First-principles data

LAK on r²SCAN geometries predicts that an O atom (bonded to 3 In; 3.21 Å from the defect) at interstitial H (charge -1; as H on metal; nearest metals Zn at 1.7 Å, Zn at 1.9 Å, In at 2.2 Å, Ga at 2.7 Å and Ga at 3.1 Å) in a-InGaZnO₄ obtained at a quenching rate of 3 K ps⁻¹ (remark: such values missed their lab check; a learned potential made the glass; usually not the lowest form at this charge; includes a lasting rearrangement of the glass) has a C_Q(¹⁷O) of 4.00 MHz.